Simulation summary

## Na3VO4 (space group I-42m, No. 121), (100) slab, 12.5 Å film
LDA results
VBM depth below vacuum: 5.5 eV

## stishovite (SiO2) (space group P42/mnm, No. 136), (100) slab, 10.5 Å film
MS2 results
VBM depth below vacuum: 8.8 eV
lab value: SiO2 (amorphous): ionisation energy = 9.4 eV